Simulation summary

DFT-LDA predicts that Sn2SiGeO8 (Pmmm) (remark: doubtful: it includes the strain energy of another functional's geometry) has a mixing energy relative to SnGeO4 and SnSiO4 in the Pmmm structure of -1.717 meV atom⁻¹.